Calculations on Ca2SiS4 in Pnma with r2SCAN, without spin-orbit coupling, over all directions yield a mean electron mass of 1.06 m_e. With HSE06, we obtain for Rb2ZrTe3 in P21/c a calculated least direct gap of 0.86 eV and a calculated band gap with spin-orbit coupling of 0.76 eV. Calculations on GaSiO3 in P-31m with r²SCAN yield an electronic permittivity by r2SCAN of 3.30. With r²SCAN, we obtain for Ti₄CdC₃ in P6₃/mmc a bulk modulus of 164 GPa. Calculations on Ca₂Ge₃O₈ in C2/m with HSE06 yield a calculated band gap of 5.03 eV. With HSE06, we obtain for CuAlTeS in Cc a calculated least direct gap of 2.51 eV and a calculated band gap with spin-orbit coupling of 2.46 eV. With r²SCAN, we obtain for RuPt15Si8 in F-43m a density of 14.73 g/cm³, an energy above competing phases of -27 meV/atom, a cohesive energy of 6.14 eV/atom and a states at Fermi level of 0.22 per eV per atom. Calculations on Cs₁₆IF₁₅ (110) in Fm-3m with r²SCAN (remark: perhaps lowered by a distortion) yield a surface energy of 0.07 J/m2. With DD-RSH-CAM with spin-orbit coupling, we obtain for Zn3BeO4 in I-42m a calculated band gap of 4.90 eV. Calculations on FeVTe₂ in P2₁/c with r²SCAN (remark: the magnetic order is undecided) yield a largest atomic moment of 2.94 μB and a magnetisation of 0.00 T. Calculations on Co₈Al₁₆O in F-43m (spin-paired calculation) with r²SCAN yield a density of 4.70 g/cm³, a cohesive energy of 4.27 eV/atom and a states at Fermi level of 0.299 per eV per atom. Calculations on Sc on Sr's site in Sr5W3O14 in Aea2 with the study of a defect in HSE06 (with r2SCAN's lattice and size correction) yield a defect's donor level by HSE06, below the conduction-band bottom of 0.66 eV and a defect's deepest level by HSE06, from the nearer band edge of 0.69 eV. Calculations on NbBO₄ (101) in I4₁/amd with the study of adsorption in HSE06 (starting from r2SCAN's structures) yield an adsorption energy of OH by HSE06 of 2.36 eV. Calculations on a dilute Zn impurity in Ti₄MoC₄ in I4/m with r²SCAN yield a heat of solution of Zn of 1.72 eV, a heat of solution of Zn at saturation of 1.82 eV and a change of volume by one atom of Zn of 1.1 Å³. With r2SCAN+U, we obtain for Sr₂FeTaO₆ in P2₁/c a largest atomic moment of 4.03 μB, a magnetisation of 0.00 T and a lead of parallel spins over the best other order of -23 meV per magnetic atom. Calculations on K₂ZrTe₃ in P2₁/c with HSE06 yield a calculated least direct gap of 0.82 eV and a calculated band gap with spin-orbit coupling of 0.68 eV.